DFT results

1. gas-phase dissociation RuH(hfac)(CO)2 → RuH(CO)2 + hfac, hfac: hexafluoroacetylacetonato: B2GP-PLYP-D3(BJ)//ωB97X-D3(BJ) (remark: not checked against measurements) bond dissociation energy at 0 K 5.15 eV
2. polar orthorhombic (Pca21) Hf0.5Zr0.5O2 with Y on 12.5% of the cation sites and compensating vacancies on 3.12% of the O sites, (001) film at 0% biaxial strain, one quasi-random Hf14Zr14Y4O62 cell, uniform polarization reversal through the tetragonal structure: r2SCAN+rVV10 (remark: not checked against measurements; the reversed state isn't stable) barrier to reach the tetragonal phase 23.3 meV per formula unit
3. Ru2Al3 in I4/mmm, structure type Os2Al3, shear plane (110), shear direction [1-10], other σ_ij = 0: DFT-PBEsol (remark: not checked against measurements) engineering shear strain at the peak stress 17.5 %
4. HMe-amd adsorbed on Al-terminated Ni2Al3(10-11), HMe-amd: N,N'-dimethylacetamidine: detailed balance with unit sticking on rev-vdW-DF2 (remark: this method missed its lab check on binding energies) log10 of the desorption rate constant in s⁻¹ (200 °C) -6.9, log10 of the desorption rate constant in s⁻¹ (300 °C) -2.2, log10 of the desorption rate constant in s⁻¹ (400 °C) 1.1
5. MoO2Br2 adsorbed on (112)-oriented, Si-terminated tetragonal MoSi2 after prior adsorption of 6.5 Br atoms/nm², slab cell with a surface area of 1.24 nm²: RPBE//rev-vdW-DF2 (remark: the same calculation in rev-vdW-DF2 missed its lab check on clean surfaces; the surface itself rearranges; it may split as it lands; an adsorbed state may be short-lived; the layer has a lower arrangement that the search missed) change in adsorption energy from the clean surface (positive if weaker) 2.27 eV
6. [Mo(C2H4NO2)(H2O)4]2+ (solvent: water), octahedral, quartet, ligand bound by 1 amine N and 1 carboxyl O; ligand, in any protonation state: glycinate: B3LYP-D4/C-PCM with 12 explicit outer waters mean bond length from Mo to the ligand's carboxyl O 2.081 Å, mean bond length from Mo to the ligand's amine N 2.190 Å, mean bond length from Mo to water 2.159 Å, number of hydrogen bonds donated to the outer waters 10, number of hydrogen bonds accepted from the outer waters 3
7. α-cristobalite SiO2(101) with 4.9 OCH3 per nm², etch step (*O)3Si(OCH3) + H2O(g) → (*O)2Si(OCH3)(OH) + *OH (H2O breaking the Si-O back bond), 1.63 nm² cell: transition-state theory on RPBE//r2SCAN+rVV10 (remark: r2SCAN+rVV10 missed its lab check on barriers) log10 of the rate of crossing the barrier in s⁻¹ (from the gas at 1 Torr, per free site, 25 °C) -27.4, log10 of the rate of crossing the barrier in s⁻¹ (from the gas at 1 Torr, per free site, 250 °C) -14.9, log10 of the rate of crossing the barrier in s⁻¹ (from the gas at 1 Torr, per free site, 600 °C) -8.1
8. aqueous [TiF5(H2O)]⁻/[TiF5(H2O)]²⁻ couple: LC-ωPBE-D3(BJ)/SMD//B3LYP-D4 with no outer waters and a literature proton hydration energy (remark: the same calculation in ωB97M-V/SMD missed its lab check; the method's mean absolute error on like measurements is 0.44 V) standard reduction potential vs SHE -1.00 V
9. baddeleyite-type hafnia, Ti(Hf)-S(O) pair, charge +1, spin 1/2, on the O site with 3 Hf at a mean 2.08 Å, about C1 symmetry, nucleus: Ti with 6 O at 1.87 to 2.45 Å and 1 S at 2.32 Å, part of the defect, 2.32 Å from the atom with the most spin: r2SCAN on HSE06 geometries (remark: this charge is never the stable one) net spin on the atom (in its Voronoi cell) 0.011 electrons
10. Al3Ti (titanium trialuminide) in I4/mmm, unsupported 1.83-nm-thick nanosheet with (101) faces, made, D0₂₂ structure, 21 atomic layers, Al-terminated on both faces with the cut 0.87 Å above the next Al layer, 300 K, current along [010], projected on atomic spheres: DFT-r2SCAN share of the ballistic conductance (layer 1 from the top, Al) 1.8 %, share of the ballistic conductance (layer 2 from the top, Al) 0.8 %, share of the ballistic conductance (layer 3 from the top, Ti) 18.2 %, share of the ballistic conductance (layer 4 from the top, Al) 1.0 %, share of the ballistic conductance (layer 5 from the top, Al) 0.9 %, share of the ballistic conductance (layer 6 from the top, Al) 0.7 %
11. MoN (molybdenum mononitride) in Pnma, one F atom captured by the Mo monovacancy, F adjacent to 2 Mo and 3 N, with off-site displacement of host N: DFT-r2SCAN (remark: not checked against measurements) binding energy of interstitial F to the vacancy (positive if they attract, without zero-point energy) 2.02 eV, binding energy of interstitial F to the vacancy (positive if they attract, with zero-point energy) 2.03 eV
12. α-Ga2O3 (R-3c) doped with Si on 3.12% of the Ga sites (1.3×10²¹ cm⁻³), neutral dopants in a periodic supercell, undoped r2SCAN lattice parameters, without SOC: DFT-r2SCAN (remark: not checked against measurements) Fermi level above the conduction band edge (undoped host with as many electrons in rigid bands) 1.280 eV, density of states at the Fermi level (undoped host with as many electrons in rigid bands) 2e+21 per eV per cm³
13. the reaction dmap* → CH3N(CH3)CH2C(CH3)O* + H* on Al/Ni-terminated NiAl(110) precovered with 2.4 dmap per nm², 1.64 nm² cell, dmap: 1-dimethylamino-2-propoxide: RPBE//rev-vdW-DF2 (remark: the layer rearranges into a lower form than its reference; the layer has a lower arrangement that the search missed; the layer rearranges into a higher form than its reference, and a lower one may exist) reverse activation barrier from the separately adsorbed products 1.40 eV
14. grain-boundary diffusion of Zn in the Σ9 (114)[1-10] symmetric tilt boundary of bcc Mo: DFT-PBEsol (remark: the same calculation in r2SCAN missed its lab check) migration barrier of the pair of substitutional Zn and a vacancy on Mo sites (along [1-10]) 1.11 eV, migration barrier of the pair of substitutional Zn and a vacancy on Mo sites (along [22-1]) 1.58 eV, migration barrier of the Zn interstitial or interstitialcy (along [1-10]) 0.99 eV, migration barrier of the Zn interstitial or interstitialcy (along [22-1]) 1.89 eV
15. amorphous Si2N2O with 1.7 NH2, 3.4 OH and 3.4 NH per nm², etch step (*NH)2(*O)Si(OH) + HCl(g) → (*NH)2SiCl(OH) + *OH (HCl breaking the Si-O back bond), at the Si that starts bonded to O at 1.62, O at 1.66, N at 1.70 and N at 1.73 Å, whose 1.66 Å bond breaks, 1.18 nm² cell: RPBE//r2SCAN+rVV10 (remark: r2SCAN+rVV10 missed its lab check on barriers; a higher saddle may lie on the way; a proton is already shared or passed in the adsorbed state; its edge-sharing tetrahedra may be unusually reactive; one patch of a glass that a learned potential made; one site of one small amorphous model; the saddle covers only a later part of the step; the surface is metastable, as it has a lower form) activation barrier (from the adsorbed state) 1.86 eV
16. hexagonal lanthana in P-3m1, O(i)-Zr(La) pair, charge 0, spin 1/2, about Cs symmetry, nucleus: La with 7 O at 2.37 to 2.72 Å, 2.42 Å from the atom with the most spin: r2SCAN on HSE06 geometries (remark: this charge is never the stable one; the isotropic part lacks core polarization) isotropic ¹³⁹La hyperfine coupling a 73.3 MHz, axial ¹³⁹La hyperfine coupling b (A∥ = a + 2b) 22.3 MHz
17. bixbyite indium(III) oxide, Ni(i), charge state +2, 2 unpaired electrons, free-carrier scattering neglected: HSE06 (partly with r2SCAN force constants) + T-matrix and Boltzmann transport (remark: the same calculation in r2SCAN missed its lab check on dopants that give free carriers; the defect's scattering is probably a little low; leaves out scattering by the defect's spin or reorientation) threshold defect concentration (lowering the lattice thermal conductivity at 300 K by 10%) 5.9e+19 cm⁻³
18. antipolar orthorhombic Pbca HfO2 with a tin cation fraction of 6.25%, lattice-matched to the polar phase's (111) plane under -2% biaxial strain, own minimum-energy orientation, cation disorder from a single Hf30Sn2O64 SQS: DFT-r2SCAN (remark: not checked against measurements) calculated band gap (counting any defect levels) 4.63 eV
19. (Zn, Zr) co-doped layered hexagonal GaN with 16.7% Zn and 16.7% Zr on the cation sites, layers held flat, in-plane cell vectors of the wurtzite phase's (0001) plane scaled by 0% biaxial strain, one special quasi-random Ga32Zn8Zr8N48 cell: r2SCAN+rVV10 effective coordination number of N 3.2, mean bond length of N 1.901 Å
20. MFM capacitor at 0 V (ferroelectric: tetragonal P4mm PbTiO3 (001), both electrodes: Au (001)), 16-cation-plane film, TiO2-terminated at the bottom and PbO-terminated at the top, Au (fcc) strained to the film in-plane lattice, sharp interfaces, single domain, polarization up toward the top electrode, plane numbering starting at the interface the polarization points away from: r2SCAN+rVV10 (remark: not checked against measurements; the electrode is strained by up to 5.7%) out-of-plane polar cation-anion offset in cation plane 13 0.28 Å, out-of-plane polar cation-anion offset in cation plane 14 0.37 Å, out-of-plane polar cation-anion offset in cation plane 15 0.28 Å, out-of-plane polar cation-anion offset in cation plane 16 0.40 Å
21. ZrF4* + H* → ZrF3* + HF* at the Si-terminated (021) facet of ZrSi2, Miller indices referred to axes c < a < b: r2SCAN+rVV10//rev-vdW-DF2 (remark: this method puts whole depositions too far uphill) reaction energy (each species adsorbed separately) 1.54 eV
22. GaAs (gallium arsenide) in F-43m, antisite defect As_Ga in the As-type core of the 90° Lomer dislocation, Burgers vector 1/2⟨110⟩, line along ⟨110⟩, glide plane (001), core structure: 5/7 ring, one defect per 16.0 Å of line: dielectric-dependent r2SCAN hybrid on r2SCAN geometries (remark: the same calculation in r2SCAN missed its lab check in Si; the crystal between the cell's cores is strongly sheared) binding energy to the dislocation (positive if they attract, Fermi level 47% of the way up the gap, charge 0 at the core and +1 in the bulk) 0.91 eV
23. amorphous In-Ga-Zn oxide (In:Ga:Zn = 1:2:1), Ga atom (bonded to 4 O; 3.15 Å from the defect) at interstitial H (charge +1; as a hydroxyl; nearest metals Ga at 2.3 Å, Ga at 2.6 Å, In at 2.7 Å, Ga at 2.8 Å and In at 3.0 Å): LAK on r2SCAN geometries (remark: such values missed their lab check; a learned potential made the glass; the sign means little, as η is near 1) quadrupole coupling C_Q of ⁷¹Ga -17.2 MHz
24. bare (110) surface of GaP, etch step *GaCl2 + Cl2(g) → *GaCl2-Cl + Cl (on 1 P), where Cl is shared with Ga (Cl2 splitting its Cl-Cl bond; once the site has reacted with 2 Cl2), A_cell = 1.25 nm²: transition-state theory on RPBE//r2SCAN+rVV10 (remark: not checked against measurements; a barrierless path may exist; a higher saddle may lie on the way; a lower path may exist; the molecule first splits at other atoms; the saddle covers only a later part of the step) log10 of the rate constant of crossing the barrier in s⁻¹ (from the start of the path, 25 °C) 7.4, log10 of the rate constant of crossing the barrier in s⁻¹ (from the start of the path, 250 °C) 9.6, log10 of the rate constant of crossing the barrier in s⁻¹ (from the start of the path, 600 °C) 10.8
25. reaction HI* → H* + I* on Rh(111) precovered with 1.9 acac per nm², 1.57 nm² cell, acac: acetylacetonate: harmonic transition-state theory on rev-vdW-DF2 (remark: this method missed its lab check on clean surfaces' barriers; the saddle is mainly another motion than the bond's breaking) log10 of the forward rate constant in s⁻¹ (200 °C) 12.4, log10 of the forward rate constant in s⁻¹ (300 °C) 12.5, log10 of the forward rate constant in s⁻¹ (400 °C) 12.6, log10 of the backward rate constant in s⁻¹ (300 °C, per site at unit coverages) -3.8
26. amorphous Al2O3 film on amorphous InGaZnO4, added S atom (bonded to 1 O at 1.71 Å, 1 In at 2.43 Å, 1 Zn at 2.57 Å and 1 Ga at 2.65 Å; 0.7 Å into the amorphous InGaZnO4 from the interface) at an O vacancy with added S (charge +2; 0.7 Å into the amorphous InGaZnO4 from the interface) in a stack: DFT-HSE06 (remark: one small model of the interface; includes a wider rearrangement of the stack; atoms move off their sites) intrinsic-atomic-orbital (IAO) charge of S (ground state) 0.15 e
27. Si3N4 on Si(111), N atom (bonded to 3 Si at 1.69 to 1.77 Å; 3.5 Å from the defect's centre; 0.7 Å into the amorphous Si3N4 from the interface) at an N vacancy (charge +1; 1.2 Å into the amorphous Si3N4 from the interface) in a stack: DFT-HSE06 (remark: one small model of the interface; atoms move off their sites) intrinsic-atomic-orbital (IAO) charge of N (ground state) -1.08 e
28. reaction Rh(Cp)* → Rh(cyclo[CCHCHCHCH])* + H* on Si-terminated MnP-type RhSi(011) (axes b < a < c) precovered with 15.2 Si per nm², slab cell with a surface area of 1.58 nm²: RPBE//rev-vdW-DF2 (remark: this method puts whole depositions too far uphill; the surface itself rearranges; an adsorbed state may be short-lived) reaction energy (each species adsorbed separately) -0.24 eV
29. amorphous In-Ga-Zn-O (In:Ga:Zn = 2:3:1), In atom (bonded to 6 O; 3.59 Å from the defect) at an O vacancy (charge +2; the missing O was bonded to 2 In and 2 Ga; nearest metals Ga at 2.4 Å, In at 2.5 Å, Ga at 2.6 Å, In at 2.9 Å and In at 3.6 Å): DFT-r2SCAN (remark: such values missed their lab check, which had only other elements; a learned potential made the glass; the sign means little, as η is near 1) quadrupole coupling C_Q of ¹¹⁵In -195 MHz, field-gradient asymmetry η 0.92
30. reaction Al(N(CH3)2)Cl* → Al(N(CH3)2)* + Cl* on Al/Cu-terminated θ-CuAl2(101): harmonic transition-state theory on optB88-vdW//rev-vdW-DF2 (remark: the same calculation in rev-vdW-DF2 missed its lab check on barriers) log10 of the forward rate constant in s⁻¹ (200 °C) 4.6, log10 of the forward rate constant in s⁻¹ (300 °C) 6.0, log10 of the forward rate constant in s⁻¹ (400 °C) 7.0, log10 of the backward rate constant in s⁻¹ (300 °C, per site at unit coverages) 8.7
31. splitting of surface-bound AlF3 into adsorbed AlF2 and one fluorine adatom on the aluminum-terminated (110) face of Al3Ta precovered with 8.6 carbon atoms per square nanometer, slab cell with a surface area of 1.4 nm²: optB88-vdW//rev-vdW-DF2 (remark: the same calculation in rev-vdW-DF2 missed its lab check on clean surfaces' barriers; the surface itself rearranges; the layer rearranges into a lower form than its reference; the layer has a lower arrangement that the search missed; counts from the reactant's rearranged layer; the top may be too high, as its layer is in a higher form than the reactant's; may include a further rebuilding of the surface) activation barrier from the adsorbed reactant 0.59 eV
32. amorphous Ga-Zn-O with Ga:Zn = 1:1, O atom (bonded to 2 Ga and 1 Zn; 2.64 Å from the defect) at interstitial H (charge +1; as a hydroxyl; nearest metals Zn at 2.4 Å, Ga at 2.4 Å, Zn at 2.4 Å, Ga at 2.6 Å and Zn at 3.0 Å): DFT-r2SCAN (remark: such values missed their lab check; a learned potential made the glass) quadrupole coupling C_Q of ¹⁷O 5.19 MHz, field-gradient asymmetry η 0.19